DFT results

Crystal & Space group & Case & Functional & Remark & E_surf [J m-2] \\
\hline
Cu7MnFe10O24 & C2/m, #12 & (13-1)-oriented surface & r²SCAN & may be polar & 1.3 \\